Computed values

When interstitial hydrogen (H_i) in Ti6V7C12 [R-3] is calculated with r2SCAN, the H binding energy (one added atom) is 0.54 eV, the ΔV_rel(H_i) is 0.5 Å3 and the M_tot(host cell + one H atom) − M_tot(host cell) is 0.00 μB.
When interstitial hydrogen (H_i) in Y10Pt5Sn [P4/nbm] is calculated with r2SCAN, the H binding energy (one added atom) is 1.17 eV, the ΔV_rel(H_i) is 1.1 Å3 and the M_tot(host cell + one H atom) − M_tot(host cell) is -0.96 μB.
When interstitial hydrogen (H_i) in tantalum nitride [P-62m] is calculated with r2SCAN, the H binding energy (one added atom) is -0.86 eV, the ΔV_rel(H_i) is 1.9 Å3 and the M_tot(host cell + one H atom) − M_tot(host cell) is 0.00 μB.
We ran r2SCAN on interstitial hydrogen (H_i) in FeNi12Ga2Sb [I4/mmm] and found that its H binding energy (one added atom) is 0.18 eV, its ΔV_rel(H_i) is 1.5 Å3, its M_tot(host cell + one H atom) − M_tot(host cell) is -1.06 μB and its total moment difference M_tot(host) − M_tot(host + one H atom) is 1.06 μB.
When interstitial hydrogen (H_i) in MnCo6B3 [P63mc] is calculated with r2SCAN, the H binding energy (one added atom) is -0.33 eV, the ΔV_rel(H_i) is 1.7 Å3, the M_tot(host cell + one H atom) − M_tot(host cell) is -0.11 μB and the total moment difference M_tot(host) − M_tot(host + one H atom) is 0.11 μB.
We ran r²SCAN+rVV10 on interstitial hydrogen (H_i) in Pd3PtAs8 [R-3] and found that its H binding energy (one added atom) is -1.00 eV, its ΔV_rel(H_i) is 8.4 Å3 and its M_tot(host cell + one H atom) − M_tot(host cell) is 0.00 μB.
We ran r2SCAN on interstitial hydrogen (H_i) in PdIn3 [Pnma] and found that its H binding energy (one added atom) is -0.71 eV, its ΔV_rel(H_i) is 7.2 Å3 and its M_tot(host cell + one H atom) − M_tot(host cell) is 0.00 μB.
When interstitial hydrogen (H_i) in Ni3Pt3GeSi2 [P-62m] is calculated with r2SCAN, the H binding energy (one added atom) is -0.80 eV, the ΔV_rel(H_i) is 3.8 Å3 and the M_tot(host cell + one H atom) − M_tot(host cell) is 0.00 μB.
When interstitial hydrogen (H_i) in LaCo8NiSi4 [I4/mcm] is calculated with r2SCAN, the H binding energy (one added atom) is 0.21 eV, the ΔV_rel(H_i) is 2.6 Å3, the M_tot(host cell + one H atom) − M_tot(host cell) is 0.46 μB and the total moment difference M_tot(host) − M_tot(host + one H atom) is -0.46 μB.
When interstitial H in Pt6Si5 [P21/m] is calculated with r2SCAN, the H binding energy (one added atom) is -0.63 eV, the ΔV_rel(H_i) is 3.7 Å3 and the M_tot(host cell + one H atom) − M_tot(host cell) is 0.00 μB.
When interstitial hydrogen (H_i) in TiMoTc2 [Fm-3m] is calculated with r2SCAN, the H binding energy (one added atom) is -0.55 eV, the ΔV_rel(H_i) is 3.0 Å3 and the M_tot(host cell + one H atom) − M_tot(host cell) is 0.00 μB.
We ran r2SCAN on interstitial hydrogen (H_i) in WRu7 [P-6m2] and found that its H binding energy (one added atom) is -0.04 eV, its ΔV_rel(H_i) is 2.1 Å3 and its M_tot(host cell + one H atom) − M_tot(host cell) is 0.00 μB.
When interstitial hydrogen (H_i) in BeAl2SnN4 [I-42m] is calculated with r2SCAN, the H binding energy (one added atom) is -2.14 eV and the ΔV_rel(H_i) is 7.6 Å3.
When interstitial hydrogen (H_i) in Ti6Ta2C7 [Fm-3m] is calculated with r2SCAN, the H binding energy (one added atom) is 0.79 eV, the ΔV_rel(H_i) is 0.1 Å3 and the M_tot(host cell + one H atom) − M_tot(host cell) is 0.00 μB.
We ran LDA on interstitial hydrogen (H_i) in nickel disilicide [Fm-3m] and found that its H binding energy (one added atom) is -1.20 eV, its ΔV_rel(H_i) is -0.3 Å3 and its M_tot(host cell + one H atom) − M_tot(host cell) is 0.00 μB.
We ran r²SCAN+rVV10 on interstitial hydrogen (H_i) in AuAlTe2 [Ibam] (remark: in a cell of 8 atoms, may include the filling of a band) and found that its H binding energy (one added atom) is -0.61 eV.
When interstitial hydrogen (H_i) in CoNi6Ge [Fm-3m] is calculated with r2SCAN, the H binding energy (one added atom) is -0.02 eV, the ΔV_rel(H_i) is 2.2 Å3, the M_tot(host cell + one H atom) − M_tot(host cell) is -0.52 μB and the total moment difference M_tot(host) − M_tot(host + one H atom) is 0.52 μB.
When interstitial H in CoBe [Pm-3m] is calculated with r2SCAN, the H binding energy (one added atom) is -0.20 eV, the ΔV_rel(H_i) is 2.3 Å3 and the M_tot(host cell + one H atom) − M_tot(host cell) is -1.4 μB.
We ran r2SCAN on interstitial H in Os4ZnSi3 [P4/mmm] (remark: in a cell of 16 atoms) and found that its H binding energy (one added atom) is -0.89 eV and its ΔV_rel(H_i) is 4.8 Å3.
We ran r2SCAN on interstitial hydrogen (H_i) in BeSiP2 [Cmmm] and found that its H binding energy (one added atom) is -1.57 eV, its ΔV_rel(H_i) is 4.4 Å3 and its M_tot(host cell + one H atom) − M_tot(host cell) is 0.00 μB.
When interstitial hydrogen (H_i) in Mn5GeB2 [I4/mcm] is calculated with r2SCAN (remark: in a cell of 16 atoms), the H binding energy (one added atom) is 0.14 eV and the ΔV_rel(H_i) is -0.1 Å3.
We ran r2SCAN on interstitial hydrogen (H_i) in FeNi6Al [Fm-3m] and found that its H binding energy (one added atom) is 0.06 eV, its ΔV_rel(H_i) is 2.0 Å3, its M_tot(host cell + one H atom) − M_tot(host cell) is -0.47 μB and its total moment difference M_tot(host) − M_tot(host + one H atom) is 0.47 μB.
We ran r2SCAN on interstitial hydrogen (H_i) in Sc6V24C25 [C2/m] and found that its H binding energy (one added atom) is 1.32 eV, its ΔV_rel(H_i) is 0.5 Å3 and its M_tot(host cell + one H atom) − M_tot(host cell) is 0.00 μB.
We ran r²SCAN+rVV10 on interstitial hydrogen (H_i) in ZnBeTe2 [P-4m2] and found that its H binding energy (one added atom) is -1.75 eV, its ΔV_rel(H_i) is 12.9 Å3 and its M_tot(host cell + one H atom) − M_tot(host cell) is 1 μB.
We ran r2SCAN on interstitial H in NbGeAs [P4/nmm] and found that its H binding energy (one added atom) is -1.28 eV, its ΔV_rel(H_i) is 6.4 Å3 and its M_tot(host cell + one H atom) − M_tot(host cell) is 0.00 μB.
We ran r2SCAN on interstitial H in MgGaAlO4 [Imma] and found that its H binding energy (one added atom) is -3.01 eV, its ΔV_rel(H_i) is 3.1 Å3 and its M_tot(host cell + one H atom) − M_tot(host cell) is 1 μB.
We ran r2SCAN on interstitial hydrogen (H_i) in Ir2HfIn [I4/mmm] and found that its H binding energy (one added atom) is -0.48 eV, its ΔV_rel(H_i) is 2.6 Å3 and its M_tot(host cell + one H atom) − M_tot(host cell) is 0.00 μB.
When interstitial hydrogen (H_i) in Ir2ZnSi [Fm-3m] is calculated with r2SCAN, the H binding energy (one added atom) is -0.90 eV, the ΔV_rel(H_i) is 6.1 Å3 and the M_tot(host cell + one H atom) − M_tot(host cell) is 0.00 μB.
When interstitial H in Sc3V11C12 [C2/m] is calculated with r2SCAN, the H binding energy (one added atom) is 0.53 eV, the ΔV_rel(H_i) is 0.2 Å3 and the M_tot(host cell + one H atom) − M_tot(host cell) is 0.00 μB.
We ran r²SCAN+rVV10 on interstitial hydrogen (H_i) in Sc4BiSb3 [Pm-3m] and found that its H binding energy (one added atom) is -1.07 eV, its ΔV_rel(H_i) is 0.3 Å3 and its M_tot(host cell + one H atom) − M_tot(host cell) is 0.00 μB.
We ran r2SCAN on interstitial hydrogen (H_i) in Mn3Fe2Ge3 [P63/mcm] and found that its H binding energy (one added atom) is -0.23 eV, its ΔV_rel(H_i) is -1.1 Å3 and its M_tot(host cell + one H atom) − M_tot(host cell) is -0.87 μB.
We ran r2SCAN on interstitial hydrogen (H_i) in Ni3Sn [Pmmn] and found that its H binding energy (one added atom) is -0.16 eV, its ΔV_rel(H_i) is 2.9 Å3 and its M_tot(host cell + one H atom) − M_tot(host cell) is 0.00 μB.